Computed values

calcium pyroantimonate in #4 by MACE-MPA-0 (machine-learned potential) → E_form -2.22 eV/atom